First-principles data

At the harmonic transition-state theory on RPBE//rev-vdW-DF2 level, H abstraction, Mo((CH$_3$)$_3$CN)2(N(CH$_3$)$_2$)2(ads) → Mo((CH$_3$)$_3$CN)2(CH$_3$NCH$_2$)(N(CH$_3$)$_2$)(ads) + H(ads), on Mo(110) with 14.3 Al atoms/nm² preadsorbed (1.75 nm² cell) (remark: may be too fast, as any rise to the separated fragments isn't counted) shows a log10 of the reactive sticking probability at 300 °C of -30.2.

According to harmonic transition-state theory on optB88-vdW//rev-vdW-DF2, the H$_2$O* → OH* + H* step on the (10$\bar{1}$5) facet of Ru precovered with 0.6 p-cymene per nm² (1.69 nm² cell, cymene: p-cymene) (remark: the same calculation in rev-vdW-DF2 missed its lab check on clean surfaces' barriers; the search may have missed a lower arrangement of the layer; any barrier to entering the layer is left out) has a log10 γ (reaction probability per gas-phase collision with the surface, no blocking by the layer, 300 °C) of -0.3.

According to harmonic transition-state theory on r2SCAN+rVV10//rev-vdW-DF2, the surface reaction HCOOH* → CHOH* + O* over Ir(211) in the presence of 1.6 adsorbed acac groups per nm² (1.82 nm² cell, acac: acetylacetonate) (remark: the same calculation in rev-vdW-DF2 missed its lab check on clean surfaces' barriers; the layer has a lower arrangement that the search missed; counts from the reactant's rearranged layer; the top may be too high, as its layer is in a higher form than the reactant's; the search may have missed a lower arrangement of the layer; any barrier to entering the layer is left out) has a log10 γ (reaction probability per gas-phase collision with the surface, no blocking by the layer, 300 °C) of -1.2.

At the harmonic transition-state theory on r2SCAN+rVV10//rev-vdW-DF2 level, the surface reaction CH$_3$CH$_2$I* → CH$_3$CHI* + H* on the (111) face of rhodium at an initial methylcyclopentadienyl (MeCp) coverage of 1.9 nm⁻² (1.57 nm² cell) (remark: the same calculation in rev-vdW-DF2 missed its lab check on clean surfaces' barriers; any barrier to entering the layer is left out; only an estimate, as no saddle converged; the slab's lower magnetic state isn't used; further bonds break past the saddle) shows a log10 γ (reaction probability per gas-phase collision with the surface, no blocking by the layer, 300 °C) of 0.0.